Calculated properties

[DFT-PBEsol] alpha-NaAlO2 (R-3m, no. 166), uniaxially strained by +0.5% along [1-100]: m_e* = 0.39 m_0
[SCAN] GeS2 (Ibam, no. 72), -1.2% equibiaxial strain in (001): m_e* = 0.61 m_0
[PBE+D3] Rb3HI2 (P4/mmm, no. 123): m_e* = 0.46 m_0
[DFT-PBEsol] Ba2PbGeF12 (C2/m, no. 12), uniaxially strained by -1.5% along [010]: m_e* = 1.22 m_0